Calculated properties

DFT (r2SCAN) gives tetragonal Ca₂Zn₃AlGe₄ in P4̄m2 an interband ε2 (0.5 eV) of 20, an interband ε2 (0.75 eV) of 14, an interband ε2 (1 eV) of 11, an interband ε2 (1.25 eV) of 11, an interband ε2 (1.5 eV) of 11 and an interband ε2 (2 eV) of 21.
DFT (r2SCAN) gives orthorhombic ErSnGe in Cmcm a reflectance (450 nm) of 49 %, a reflectance (550 nm) of 50 %, a reflectance (633 nm) of 56 % and a reflectance (650 nm) of 56 %.
r2SCAN+U gives Sr2FeAsO6 in Fm-3m a net magnetic moment of 0.00 μB/atom.
DFT (r2SCAN) gives Ra2YbAg5S6 in C2/m a nearest neighbours (Ag–S) of 2.40 Å, a nearest neighbours (Yb–S) of 2.80 Å and a nearest neighbours (Ra–S) of 3.25 Å.
DFT (r2SCAN) predicts that orthorhombic Y₃Pt₂Ge₃ in Cmcm has an interband ε2 (3 eV) of 12 and an interband ε2 (5 eV) of 9.2.
DFT (r2SCAN) predicts that L10 AgAu in P4/mmm has a permittivity at 633 nm (ε1) of -15 and a permittivity at 633 nm (ε2) of 2.3.
r2SCAN+rVV10 predicts that GeSi2As3 in C2/m has an electron mass within layers of 0.33 m_e, an electron density of states mass of 1.1 m_e, an effective density of conduction states at 300 K of 2.9e+19 per cm³, a distance to the next conduction band of 0.02 eV, a hole mass of 0.57 m_e and a hole mass within layers of 0.84 m_e.
DFT (r2SCAN) predicts that rhombohedral EuAmO₄ in R3̄m has a formation energy of -2.93 eV/atom.
DFT (r2SCAN) gives rhombohedral Li₂MgPt₂Si₂ in R3̄m a reflectance (450 nm) of 52 %, a reflectance (550 nm) of 58 %, a reflectance (633 nm) of 65 % and a reflectance (650 nm) of 66 %.
DFT (r2SCAN) predicts that SrRu2Al2B in P4/mmm has a volume of 17.0 Å³/atom.
DFT (r2SCAN) predicts that Ca2AgSn in Fm-3m has a colour CIELAB (L*) of 75, a colour CIELAB (a*) of 3, a colour CIELAB (b*) of -4 and a colour CIELAB (C*) of 5.
r2SCAN+rVV10 predicts that trigonal Li₂Pd(OH)₆ in P3̄ has an energy above hull of 0.0 meV/atom, a cohesive energy of 3.82 eV/atom and a density of 3.43 g/cm³.
DFT (r2SCAN) gives TiNbSi2Sb2 in P4mm a permittivity at 633 nm (ε1) of 20 and a permittivity at 633 nm (ε2) of 18.
r2SCAN shifted to the HSE06 gap gives tetragonal Li₂La₂Ti₃O₁₀ in I4/mmm an onset of direct absorption at 1 per μm of 4.09 eV, a theoretical onset above band gap of 0.46 eV, an onset of direct absorption at 10 per μm of 4.74 eV, a direct absorption at 589 nm of 0.00 per μm and an efficiency of an ideal solar cell 0.5 μm thick by direct absorption of 0.1 %.
DFT (r2SCAN) predicts that monoclinic Y₆SbAs₂P₃ in C2/m has a field gradient Vzz (Sb) of 1.69 ×10²¹ V/m², a field gradient's asymmetry (Sb) of 0.36, a quadrupole coupling size (Sb) of 22.2 MHz, a highest NQR line (Sb) of 6.51 MHz, a field gradient Vzz (As) of 0.57 ×10²¹ V/m² and a field gradient's asymmetry (As) of 0.03.
DFT (r2SCAN) predicts that Sc3AuC in Imma has a reflectance (450 nm) of 43 %, a reflectance (550 nm) of 45 %, a reflectance (633 nm) of 41 % and a reflectance (650 nm) of 41 %.